First-principles data

| compound | symmetry | case | method | total spin moment per cell [Bohr magnetons] | largest local spin magnetic moment μ_spin [Bohr magnetons] |
|---|---|---|---|---|---|
| K₂BaSnI₆ | R3 | Ca_{K} defect (site 1 of 2), sublattice concentration 1/6 | r2SCAN | 1.001 | 0.373 |